Simulation summary

Mg5PtV12O36 (C2/m); r2SCAN; magnetic moment per atom: 0.00 Bohr magnetons per atom
(101)-oriented FeB-type YPt surface (Pnma); PBEsol; specific surface energy: 1.35 J m-2